Calculated properties

* Cu2Ta4O11 (C2/c), temperature: 300: Boltzmann equation in the hybrid HSE06 Tr(κph)/3 at 300 K at the HSE06 level 2.68 W/(m K), average frequency-normalised phonon broadening at 300 K at the HSE06 level 2.9 %, fractional contribution of the wave-like channel to κph at T = 300 K (BTE, HSE06 force constants) 24.11 %
* Pt2GeO6 (Pnnm), temperature: 300: Boltzmann equation in the hybrid HSE06 Tr(κph)/3 at 300 K at the HSE06 level 35.5 W/(m K), phonon thermal conductivity κph in the direction where it is lowest, from the Boltzmann equation with HSE06 at 300 K 29.82 W/(m K), max-to-min anisotropy ratio of the phonon thermal conductivity at 300 K from HSE06 BTE calculations 1.57, mode-averaged relative phonon linewidth ⟨Γ/ω⟩ (HSE06 + BTE, 300 K) 0.59 %, fractional contribution of the wave-like channel to κph at T = 300 K (BTE, HSE06 force constants) 1.07 %
* V2SiO4 (Fd-3m), temperature: 300: Boltzmann equation in the hybrid HSE06 (remark: without scattering by spins) Tr(κph)/3 at 300 K at the HSE06 level 32.8 W/(m K), phonon thermal conductivity κph in the direction where it is lowest, from the Boltzmann equation with HSE06 at 300 K 32.77 W/(m K), max-to-min anisotropy ratio of the phonon thermal conductivity at 300 K from HSE06 BTE calculations 1.00
* KNaLiAs (R3m), temperature: 300: Boltzmann equation in the hybrid HSE06 Tr(κph)/3 at 300 K at the HSE06 level 1.37 W/(m K), phonon thermal conductivity κph in the direction where it is lowest, from the Boltzmann equation with HSE06 at 300 K 0.75 W/(m K), max-to-min anisotropy ratio of the phonon thermal conductivity at 300 K from HSE06 BTE calculations 2.23, mode-averaged relative phonon linewidth ⟨Γ/ω⟩ (HSE06 + BTE, 300 K) 5.05 %, fractional contribution of the wave-like channel to κph at T = 300 K (BTE, HSE06 force constants) 9.45 %
* MgZr(BO3)2 (R-3), temperature: 300: Boltzmann equation in the hybrid HSE06 Tr(κph)/3 at 300 K at the HSE06 level 8.6 W/(m K), phonon thermal conductivity κph in the direction where it is lowest, from the Boltzmann equation with HSE06 at 300 K 7.00 W/(m K), max-to-min anisotropy ratio of the phonon thermal conductivity at 300 K from HSE06 BTE calculations 1.34, mode-averaged relative phonon linewidth ⟨Γ/ω⟩ (HSE06 + BTE, 300 K) 1.30 %, fractional contribution of the wave-like channel to κph at T = 300 K (BTE, HSE06 force constants) 4.00 %
* Rb2WO3(TeO3) (P2_13), temperature: 300: Boltzmann equation in the hybrid HSE06 Tr(κph)/3 at 300 K at the HSE06 level 0.67 W/(m K), phonon thermal conductivity κph in the direction where it is lowest, from the Boltzmann equation with HSE06 at 300 K 0.67 W/(m K), max-to-min anisotropy ratio of the phonon thermal conductivity at 300 K from HSE06 BTE calculations 1.00, mode-averaged relative phonon linewidth ⟨Γ/ω⟩ (HSE06 + BTE, 300 K) 7.74 %, fractional contribution of the wave-like channel to κph at T = 300 K (BTE, HSE06 force constants) 62.39 %
* RbCuO (I4/mmm), temperature: 300: Boltzmann equation in the hybrid HSE06 Tr(κph)/3 at 300 K at the HSE06 level 1.48 W/(m K), phonon thermal conductivity κph in the direction where it is lowest, from the Boltzmann equation with HSE06 at 300 K 1.47 W/(m K), max-to-min anisotropy ratio of the phonon thermal conductivity at 300 K from HSE06 BTE calculations 1.03, mode-averaged relative phonon linewidth ⟨Γ/ω⟩ (HSE06 + BTE, 300 K) 4.17 %, fractional contribution of the wave-like channel to κph at T = 300 K (BTE, HSE06 force constants) 11.87 %
* NiO2 (nickel dioxide) (Fd-3m), temperature: 300: Boltzmann equation in the hybrid HSE06 Tr(κph)/3 at 300 K at the HSE06 level 100.4 W/(m K), phonon thermal conductivity κph in the direction where it is lowest, from the Boltzmann equation with HSE06 at 300 K 100.43 W/(m K), max-to-min anisotropy ratio of the phonon thermal conductivity at 300 K from HSE06 BTE calculations 1.00, mode-averaged relative phonon linewidth ⟨Γ/ω⟩ (HSE06 + BTE, 300 K) 0.16 %, fractional contribution of the wave-like channel to κph at T = 300 K (BTE, HSE06 force constants) 0.55 %
* chalcopyrite zinc germanium nitride, temperature: 300: Boltzmann equation in the hybrid HSE06 Tr(κph)/3 at 300 K at the HSE06 level 65.5 W/(m K), phonon thermal conductivity κph in the direction where it is lowest, from the Boltzmann equation with HSE06 at 300 K 62.99 W/(m K), max-to-min anisotropy ratio of the phonon thermal conductivity at 300 K from HSE06 BTE calculations 1.12, mode-averaged relative phonon linewidth ⟨Γ/ω⟩ (HSE06 + BTE, 300 K) 0.64 %, fractional contribution of the wave-like channel to κph at T = 300 K (BTE, HSE06 force constants) 0.46 %
* CaTiO3 (calcium titanium oxide) (R-3), temperature: 300: Boltzmann equation in the hybrid HSE06 Tr(κph)/3 at 300 K at the HSE06 level 7.5 W/(m K), phonon thermal conductivity κph in the direction where it is lowest, from the Boltzmann equation with HSE06 at 300 K 7.04 W/(m K), max-to-min anisotropy ratio of the phonon thermal conductivity at 300 K from HSE06 BTE calculations 1.11, mode-averaged relative phonon linewidth ⟨Γ/ω⟩ (HSE06 + BTE, 300 K) 2.75 %, fractional contribution of the wave-like channel to κph at T = 300 K (BTE, HSE06 force constants) 8.02 % [experimental value: CaTiO3 (Pnma): thermal conductivity = 4.7 W/(m K) (ceramic, 298 K, 2.2% porosity)]
* MgGeAs2 (magnesium germanium arsenide) (Pna2_1), temperature: 300: Boltzmann equation in the hybrid HSE06 Tr(κph)/3 at 300 K at the HSE06 level 11.7 W/(m K), phonon thermal conductivity κph in the direction where it is lowest, from the Boltzmann equation with HSE06 at 300 K 11.40 W/(m K), max-to-min anisotropy ratio of the phonon thermal conductivity at 300 K from HSE06 BTE calculations 1.06, mode-averaged relative phonon linewidth ⟨Γ/ω⟩ (HSE06 + BTE, 300 K) 0.65 %, fractional contribution of the wave-like channel to κph at T = 300 K (BTE, HSE06 force constants) 1.05 %
* AuIrS2 (R-3m), temperature: 300: Boltzmann equation in the hybrid HSE06 Tr(κph)/3 at 300 K at the HSE06 level 54.1 W/(m K), phonon thermal conductivity κph in the direction where it is lowest, from the Boltzmann equation with HSE06 at 300 K 51.92 W/(m K), max-to-min anisotropy ratio of the phonon thermal conductivity at 300 K from HSE06 BTE calculations 1.06, mode-averaged relative phonon linewidth ⟨Γ/ω⟩ (HSE06 + BTE, 300 K) 0.30 %, fractional contribution of the wave-like channel to κph at T = 300 K (BTE, HSE06 force constants) 0.00 %